## clean Cu(111) surface, C atom (bonded to 2 H, O and C; one of 2 alike) of intact adsorbed ethylene glycol, surface coverage 1.14 nm⁻²
RPBE ΔSCF on r²SCAN+rVV10 geometries results
remark: not checked against measurements
core-level C 1s binding-energy shift (relative to C bonded to 2 H, O and C in gaseous glycol, after adding the adsorbate-free surface's work function): -1.69 eV

## gas-phase dissociative electron attachment e⁻ + HNMe2 → CH2NHMe⁻ + H, parent molecule: dimethylamine
B2GP-PLYP-D3(BJ)//ωB97X-D3(BJ) results
remark: not checked against measurements
0 K thermochemical threshold energy: 4.39 eV